The complex formed by a native O interstitial and Ti substituting for Hf (Oᵢ–Ti_Hf) in polar orthorhombic hafnium oxide (Pca2₁, orthorhombic) (charge -1, spin 1/2, about C1 symmetry, nucleus: Ti with 7 O at 1.86 to 2.44 Å, part of the defect, 2.96 Å from the atom with the most spin) was studied in r2SCAN on HSE06 geometries (remark: this charge is never the stable one; the electron may be partly the host's own), where its spin density integrated over the atom's Voronoi cell equals -0.015 electrons.